Crystal	Space group	Functional	Calculated band gap [eV]
alpha-TcCl3	-	hybrid DFT (HSE06)	1.69
HfCs2S3	Cmcm, #63	r²SCAN+rVV10	2.33
C6H6N2O2	P21/c, #14	hybrid DFT (HSE06)	2.07
IrMnYbGe2	I-4m2, #119	hybrid DFT (HSE06)	0.00
Ba2As3	P21/c, #14	hybrid DFT (HSE06)	1.19
AgK2RbF6	P21/c, #14	hybrid DFT (HSE06)	2.91
Na2TlSbF6	R3	DFT (r2SCAN)	4.58
Li6Ge2O7	P21/c	hybrid DFT (HSE06)	5.91